{"compound": "Ca3Au3In", "space_group": "Pnma", "system": "(001) surface, ending in half a plane of Ca over Au", "method": "DFT-r2SCAN", "surface energy [J/m²]": 0.86}
{"compound": "trigonal MoScBiO6", "space_group": "P-31c", "system": "(11-24) facet, top layer O, then O and BiScMoO2, from the bulk band edges", "method": "DFT-HSE06", "electron affinity [eV]": 4.93}
{"compound": "beta-trisilicon tetranitride", "system": "Ge_Si–B_Si", "method": "DFT-HSE06", "remark": "some electrons of B_Si–Ge_Si(-3) may be the host's own", "binding energy (positive if they attract) (Fermi level at the conduction band's bottom) [eV]": -0.75}
{"compound": "W(S0.25Se0.75)2", "space_group": "P63/mmc", "system": "substitutionally disordered alloy", "method": "DFT-HSE06", "calculated band gap with spin-orbit coupling [eV]": 1.45, "calculated least direct gap [eV]": 2.00, "calculated gap bowing [eV]": 0.01}
{"compound": "tetragonal PbTe3", "space_group": "P4/mmm", "system": "(111) facet, top layer PbTe, then 2 Te", "method": "r²SCAN+rVV10", "work function [eV]": 4.29}
{"compound": "orthorhombic BiAgCa2S4", "space_group": "Fmm2", "system": "F_S center, Wyckoff position 8c at (0, 0.25, 0.47)", "method": "DFT-HSE06", "transition level above valence band (+1/0) [eV]": 1.31, "transition level below conduction band (+1/0) [eV]": 0.00}
{"compound": "tetragonal Pd2YGe2", "space_group": "I4/mmm", "system": "dilute solid solution of sulfur", "method": "DFT-r2SCAN", "remark": "it replaces Ge; with a chemical potential of -0.35 eV for the replaced atom", "heat of solution from its element [eV]": -0.38}
{"compound": "MgO", "space_group": "Fm-3m", "system": "N on O's site next to Ti on Mg's site", "method": "DFT-HSE06", "binding energy (positive if they attract) (Fermi level at mid-gap) [eV]": 2.18, "binding energy (positive if they attract) (Fermi level at the conduction band's bottom) [eV]": 0.22, "binding energy (positive if they attract) (between neutral defects) [eV]": 3.89}